Computed values

Compound, Symmetry, Functional, Result
Rb₃MnCl₅, "I4/mcm, tetragonal", r²SCAN+U+rVV10, me* in the ab plane 26 mₑ; electron effective mass along c 25 mₑ
Cs₂ReBr₄Cl₂, "C2/m, monoclinic", r²SCAN+rVV10, electron effective mass me* along the a direction 7.3 mₑ; b-axis electron effective mass 15 mₑ
GdSBr, P21/c, r²SCAN+rVV10, electron effective mass along c 3.2 mₑ; b-axis electron effective mass 7.6 mₑ; effective electron mass along a* 31 mₑ
Rb₂U₃RuO₁₂, "R3̄m, rhombohedral", r2SCAN meta-GGA, me* in the ab plane 6.5 mₑ; electron effective mass along c 1.9 mₑ
Na₃Mg₂SbO₆, "C2/m, monoclinic", r2SCAN meta-GGA, electron effective mass me* at 6° from the (001) normal 0.46 mₑ; electron effective mass perpendicular to that direction 0.40 mₑ
Cs₃Te₂OF₁₀, "I4/mmm, tetragonal", r2SCAN meta-GGA, me* in the ab plane 21 mₑ; electron effective mass along c 4.9 mₑ
C₃₀H₁₈N₆, "P1̄, triclinic", r²SCAN+rVV10, electron effective mass along [11̄0] 7.5 mₑ
RaLaCoIrO₆, "P1, triclinic", r²SCAN+U, electron effective mass at 7° from [110] 1.5 mₑ; electron effective mass me* at 20° from the (001) normal 3.8 mₑ
Cs₃Nd₂HoO₆, "C2/m, monoclinic", r2SCAN meta-GGA, b-axis electron effective mass 0.43 mₑ; electron m* at 2° relative to the a axis 0.44 mₑ; electron effective mass me* at 2° from the (001) normal 0.72 mₑ
ordered TlSe₀.₅S₀.₅, "Fmmm, orthorhombic", r²SCAN+rVV10, electron effective mass me* along the a direction 0.22 mₑ; b-axis electron effective mass 0.27 mₑ; electron effective mass along c 0.38 mₑ
PbVO₂(SeO₃)F, "Pbca, orthorhombic", r2SCAN meta-GGA, electron effective mass me* along the a direction 29 mₑ; b-axis electron effective mass 50 mₑ
RbCr₂PaO₈, "C2/m, monoclinic", r2SCAN meta-GGA, electron effective mass me* along the a direction 1.3 mₑ; b-axis electron effective mass 2.4 mₑ; electron effective mass along c 30 mₑ
K₃H₂Br, "P3̄m1, trigonal", r²SCAN+rVV10, me* in the ab plane 0.63 mₑ; electron effective mass along c 0.43 mₑ
Rb₃NiO₂, "P4₁2₁2, tetragonal", r2SCAN meta-GGA, me* in the ab plane 4.1 mₑ; electron effective mass along c 14 mₑ
C₁₆H₁₆Cl₂N₄, "P1̄, triclinic", r²SCAN+rVV10, effective electron mass at 13° to the c direction 3.2 mₑ; me* at 16° from the (010) plane normal 7.2 mₑ; effective mass of electrons at an angle of 15° to the normal of the (100) plane 23 mₑ
Na₃AsS₄, "P4̄2₁c, tetragonal", r2SCAN meta-GGA, me* in the ab plane 0.67 mₑ; electron effective mass along c 0.64 mₑ
K₂InAlSe₄, "I4̄, tetragonal", r²SCAN+rVV10, me* in the ab plane 0.31 mₑ; electron effective mass along c 0.35 mₑ
BaYAgTe3, P21/m, r²SCAN+rVV10, b-axis electron effective mass 0.27 mₑ; electron m* at 3° relative to the a axis 0.35 mₑ; electron effective mass me* at 3° from the (001) normal 7.2 mₑ
BaRuPoO₆, "P312, trigonal", r2SCAN meta-GGA, me* in the ab plane 3.5 mₑ
NaCSO3Cl3·H2O, P21/c, r²SCAN+rVV10, electron effective mass along c 3.4 mₑ; b-axis electron effective mass 5.2 mₑ; effective electron mass along a* 38 mₑ
CsMnInBr₄, "P2₁/m, monoclinic", r²SCAN+U+rVV10, electron effective mass me* along the a direction 0.52 mₑ; b-axis electron effective mass 0.76 mₑ; me* (⊥ ab) 14 mₑ
Na₂CaHfO₄, "P2/m, monoclinic", r2SCAN meta-GGA, b-axis electron effective mass 0.46 mₑ; electron effective mass along [101] 2.0 mₑ; electron effective mass along [101̄] 3.4 mₑ
AuAlS2, C2/c, r²SCAN+rVV10, electron m* at 19° relative to the a axis 0.55 mₑ; electron effective mass me* at 19° from the (001) normal 0.80 mₑ; b-axis electron effective mass 1.6 mₑ
PbBiIO₆, "P312, trigonal", r2SCAN meta-GGA, me* in the ab plane 0.54 mₑ; electron effective mass along c 0.79 mₑ